DFT results

crystal	system	theory	remark	result
gallium substituting for hafnium near the interface of amorphous HfO₂ on amorphous InGa₃Zn₂O₈	distance to interface 1 = 1.9 Å, in a-HfO₂, O coordination number 6	HSE	one site in one model	net spin moment of the cell at charge +1 0.00 μ_B; nearest-neighbour distance of the Ga atom (Ga–O), q = +1 1.862 angstrom; IAO charge of the Ga atom, charge state +1 1.05 e
a-In-Zn-O (cation ratio In:Zn = 1:2)	In atom (bonded to 5 O and 1 H; to 6 O without the defect; 2.33 Å from the defect) at an O vacancy with one H 2.9 Å away (charge -1; as H on metal; the missing O was bonded to 1 In and 3 Zn; the metals nearest to the vacant site are Zn at 1.5 Å, Zn at 1.6 Å, Zn at 1.9 Å, In at 2.7 Å and In at 2.9 Å)	HSE06 on r2SCAN geometries	such values missed their lab check, which had only other elements; a learned potential made the glass; metals trap two of the electrons, and in HSE06 such forms are almost never as stable as charge +1	C_Q (e²qQ/h) of ¹¹⁵In 314 MHz
amorphous InGaZnO₄ generated with a cooling rate of 3 K/ps	O atom (neighbours Ga at 1.92 Å (which has 3 O), In at 2.22 Å (6 O), In at 2.24 Å (5 O), In at 2.24 Å (5 O); 2.85 Å from the defect) at an O vacancy holding one H (charge 0; as H on metal; the missing O was bonded to 3 Ga; nearest metals Ga at 1.7 Å, Ga at 1.9 Å, Ga at 2.2 Å, Ga at 3.0 Å and Zn at 3.4 Å)	LAK on r2SCAN geometries	a learned potential made the glass; this form is never the stable one in HSE06	site-projected s spin magnetisation (PAW sphere) 0.004 electrons; np↑ − np↓ within the atomic PAW sphere 0.047 electrons
asymmetric-dimer Si₀.₅Ge₀.₅(100)-p(2×2) dosed from the pristine state to 3.3 adsorbed Cl per nm²	reaction 1/2 Cl2(g) → Cl(surface), A = 1.23 nm² per surface cell	rev-vdW-DF2//r2SCAN+rVV10	r2SCAN+rVV10 missed its lab check on metals; one random arrangement of the alloy	average reaction energy from zero to this coverage -2.38 eV; avg. reaction energy, initial coverage 1.6 nm⁻², final coverage as stated -2.44 eV